compound  space group  case  functional  remark  result
zinc-blende InP  F-43m  Se on P's site next to a vacancy of In, charge -1, spin 1/2, about Cs symmetry, nucleus: P with 3 In at 2.55 Å, with the most spin  r2SCAN on HSE06 geometries  -  N↑ − N↓ in the atom's Voronoi cell 0.710 electrons
c-Si  -  Cr–Sn defect pair (Cr_i–Sn_Si), charge +1, spin 5/2, about C2v symmetry, nucleus: Cr with 9 Si at 2.48 to 2.78 Å and 1 Sn at 2.84 Å, part of the defect and with the most spin  DD-PBE0 on HSE06 geometries  -  N↑ − N↓ in the atom's Voronoi cell 3.716 electrons
HfSiO4  I4_1/amd  Ti–B defect pair (Ti_Hf–B_Si), charge 0, spin 1/2, about Cs symmetry, nucleus: Ti with 8 O at 1.98 to 2.28 Å, part of the defect, 2.03 Å from the atom with the most spin  DD-PBE0 on HSE06 geometries  a lower, rearranged state exists  N↑ − N↓ in the atom's Voronoi cell -0.032 electrons
wurtzite AlN  P6_3mc  Li–Hf defect pair (Li_Al–Hf_Al), charge +1, spin 1, about Cs symmetry, nucleus: Hf with 5 N at 1.99 to 2.82 Å, part of the defect, 4.43 Å from the atom with the most spin  r2SCAN on HSE06 geometries  -  N↑ − N↓ in the atom's Voronoi cell 0.004 electrons
m-HfO2  -  Ti–Si defect pair (Ti_Hf–Si_Hf), charge -1, spin 1/2, about C1 symmetry, nucleus: Hf with 7 O at 2.06 to 2.24 Å, 3.34 Å from the atom with the most spin  r2SCAN on HSE06 geometries  -  N↑ − N↓ in the atom's Voronoi cell 0.003 electrons
monoclinic ZrO2  P2_1/c  Ir atom occupying a Zr lattice site (Ir_Zr), charge +2, spin 3/2, about C1 symmetry, nucleus: Zr with 7 O at 2.04 to 2.25 Å, 3.23 Å from the atom with the most spin  DD-PBE0 on HSE06 geometries  -  N↑ − N↓ in the atom's Voronoi cell 0.000 electrons
4H-SiC  P6_3mc  F interstitial defect paired with a vanadium atom occupying a Si lattice site, 4H polytype, charge -1, spin 1/2, on the hexagonal site of Si, about Cs symmetry, nucleus: V with 1 F at 1.89 Å and 4 C at 1.99 to 2.03 Å, part of the defect and with the most spin  DD-PBE0 on HSE06 geometries  a mean over unlike nuclei or directions  N↑ − N↓ in the atom's Voronoi cell 0.992 electrons
HfZrO4  Pc  F on O's site next to Ti on Hf's site, polar orthorhombic phase, Hf and Zr in alternate (001) planes, charge -1, spin 1, on the O site with 2 Hf and 1 Zr at a mean 2.11 Å, about C1 symmetry, nucleus: Zr with 7 O at 2.05 to 2.26 Å, 3.89 Å from the atom with the most spin  DFT-HSE06  -  N↑ − N↓ in the atom's Voronoi cell 0.005 electrons; local s-channel spin population (PAW-sphere projection) 0.001 electrons; d contribution to the site's PAW-sphere spin magnetisation 0.004 electrons
alpha-quartz SiO2  P3221  C on Si's site next to interstitial Na, charge 0, spin 1/2, about C1 symmetry, nucleus: Si with 4 O at 1.61 to 1.62 Å, 2.9 Å from the atom with the most spin  r2SCAN on HSE06 geometries  -  N↑ − N↓ in the atom's Voronoi cell 0.020 electrons
bixbyite Y2O3  -  N–F defect pair (N_O–F_O), charge -1, spin 1/2, about C1 symmetry, nucleus: Y with 5 O at 2.22 to 2.35 Å and 1 F at 2.43 Å, 4.02 Å from the atom with the most spin  DD-PBE0 on HSE06 geometries  this charge is never the stable one  N↑ − N↓ in the atom's Voronoi cell 0.133 electrons
beta-Si3N4  -  Hg atom occupying a Si lattice site (Hg_Si), charge 0, spin 1, about Cs symmetry, nucleus: Si with 4 N at 1.72 to 1.73 Å, 1.73 Å from the atom with the most spin  PBEsol on HSE06 geometries  -  N↑ − N↓ in the atom's Voronoi cell 0.003 electrons
α-Al2O3  R-3c  Y on Al's site next to interstitial H, charge 0, spin 1/2, about C1 symmetry, nucleus: Y with 6 O at 2.06 to 2.29 Å, part of the defect, 2.78 Å from the atom with the most spin  DD-PBE0 on HSE06 geometries  this charge is never the stable one  N↑ − N↓ in the atom's Voronoi cell -0.002 electrons
zinc blende Si0.5Ge0.5  -  Mn interstitial defect (Mn_i), an ordered alloy, charge +2, spin 5/2, about Td symmetry, nucleus: Mn with 4 Si at 2.51 to 2.52 Å and 6 Ge at 2.83 Å, part of the defect and with the most spin  r2SCAN on HSE06 geometries  -  N↑ − N↓ in the atom's Voronoi cell 3.983 electrons
rutile SnO2  P42/mnm  Ga on Sn's site next to a vacancy of O, charge +2, spin 1/2, about Cs symmetry, nucleus: Sn with 6 O at 2.05 to 2.11 Å, 4.7 Å from the atom with the most spin, mean of 2 alike  DD-PBE0 on HSE06 geometries  -  N↑ − N↓ in the atom's Voronoi cell 0.000 electrons
zinc blende GaP  -  vacancy–S defect pair (V_Ga–S_P), charge -1, spin 1/2, about Cs symmetry, nucleus: P with 4 Ga at 2.36 to 2.38 Å, 3.97 Å from the atom with the most spin, mean of 2 alike  DFT-HSE06  -  N↑ − N↓ in the atom's Voronoi cell 0.020 electrons; local s-channel spin population (PAW-sphere projection) 0.001 electrons; spin-up minus spin-down p occupation in the atom's PAW sphere 0.013 electrons
diamond-cubic Ge  Fd-3m  Sb on Ge's site next to a vacancy of Ge, at the measured lattice, charge 0, spin 1/2, about Cs symmetry, nucleus: Ge with 3 Ge at 2.45 Å and 1 Sb at 2.66 Å, 6.06 Å from the atom with the most spin  DFT-HSE06  -  N↑ − N↓ in the atom's Voronoi cell 0.032 electrons; local s-channel spin population (PAW-sphere projection) 0.004 electrons; spin-up minus spin-down p occupation in the atom's PAW sphere 0.015 electrons